DFT results

Crystal, Space group, Method, Elastic-constant Debye temperature TD [K]
tetragonal Hf₂CN, P4/mmm, r2SCAN, 560.8
orthorhombic HfScGaAl, Imma, MACE-MPA-0 (machine-learned potential), 353.4
trigonal Cd₂HgSe₂S, P3m1, PET-OMat-S (machine-learned potential), 177.0
monoclinic Ga₃PAsSb, Cm, PBE, 317.7
monoclinic In₂AlN₂P, Cm, SevenNet-0+D3(BJ) (machine-learned potential), 305.4
rhombohedral CsKH₆SnO₆, R3, MACE-MPA-0 (machine-learned potential), 203.4
monoclinic Sn₂SiGe₃, Cm, PET-OMat-S (machine-learned potential), 288.3
Li4BaN2, I41/amd, PBEsol, 356.3
Ga2AlNP2, Cm, PET-MAD-S 1.6 (machine-learned potential), 516.6
trigonal SnSi₂Ge₃, P3m1, PBEsol, 353.0
SnGeSi2O8, P1, rigid-ion Morse (force field), 300.6
TiSiC2, R3m, PBE, 647.8
monoclinic Mg₆S₂Se₃Te, Pm, MACE-MPA-0 (machine-learned potential), 267.8
Nb5W3C8, I4/mmm, PET-OMat-S (machine-learned potential), 577.9
monoclinic ZnCdV₂O₇, C2, PBEsol, 328.3
monoclinic Bi₈Te₅Se, P2/m, PET-OMAD-S+D3(BJ) (machine-learned potential), 143.3